Simulation summary

antimony (Sb) in Cmce was studied in r²SCAN+rVV10, where its shear modulus equals 14.0 GPa, its Young's modulus equals 35.3 GPa, its Poisson ratio equals 0.26, its density equals 6.33 g/cm³, its hydrostatic bulk modulus equals 21.3 GPa and its universal anisotropy index equals 4.7. In experiments on Sb (A7, R-3m), the shear modulus is 19.6 GPa. In experiments on Sb (R-3m), the Young's modulus is 77.47 GPa. In experiments on Sb (hexagonal, R-3m), the density is 6.684 g/cm³ (298 K). In experiments on Sb (rhombohedral, R-3m), the Poisson's ratio is 0.33 (polycrystal, derived from measured elastic moduli). In experiments on Sb (trigonal, R-3m), the bulk modulus is 40.4 GPa (single crystal, 295 K, Reuss value from single-crystal elastic constants).

Within r²SCAN, ScAl2Sn in I4/mmm is found to have a shear modulus of 62.2 GPa, a Young's modulus of 150 GPa, a Poisson ratio of 0.20, a density of 4.68 g/cm³, a hydrostatic bulk modulus of 83.7 GPa and a universal anisotropy index of 0.44.

Within r²SCAN, Sc2RhIn8 in P4/mmm is found to have a shear modulus of 31.2 GPa, a Young's modulus of 82.2 GPa, a Poisson ratio of 0.32, a density of 7.59 g/cm³, a hydrostatic bulk modulus of 74.7 GPa and a universal anisotropy index of 0.13.

Within r²SCAN, Nb8Ge in Fmmm is found to have a shear modulus of 45.7 GPa, a Young's modulus of 126 GPa, a Poisson ratio of 0.38, a density of 8.51 g/cm³, a hydrostatic bulk modulus of 176 GPa and a universal anisotropy index of 0.29.